Calculated properties

Mn₃GeO₈ (Pmmm) | hybrid DFT (HSE06) | calculated band gap: 1.69 eV
Pb₂AlTaO₆ (lead aluminum tantalum oxide) (Fm3̄m) | DFT (r2SCAN) | volume: 12.1 Å³ per atom
corundum-type In₂O₃ (R3̄c), temperature: 900, bands: hse06, carriers: electrons, doping: 19 | strained cells' stresses (r2SCAN) | longitudinal modulus, as AMSET was given it: 268 GPa
Hf₂BeB₃ (hafnium beryllium boride) (P6̄m2) | DFT (r2SCAN) | density: 10.50 g/cm³ | energy above competing phases: 43 meV/atom | cohesive energy: 6.69 eV/atom | states at Fermi level: 0.23 per eV per atom